DFT results

## CTa (Fm3̄m), migration of the zinc interstitial
PBEsol on r²SCAN geometries results
remark: not checked against measurements
activation energy for migration in three dimensions: 2.31 eV
highest saddle-point energy along the Zn diffusion path relative to bulk Zn: 10.45 eV

## diffusion of the Si self-interstitial along the Σ9 (221)[1-10] symmetric tilt grain boundary in fluorite CoSi2
RPBE results
remark: not checked against measurements; a path might leave an antisite behind
Em along [114̄]: 1.44 eV

## the Mo vacancy on bcc Mo(111), ideal cut
PBEsol results
remark: the same calculation in r2SCAN missed its lab check on pure metals' adatoms; this ideal face wouldn't be stable in equilibrium
hopping barrier: 1.54 eV
activation energy of diffusion, formation plus migration: 2.19 eV

## Cu (Fm-3m), F migration by the interstitial mechanism, path: the lowest for long-range travel
PBEsol results
activation energy for migration: 0.20 eV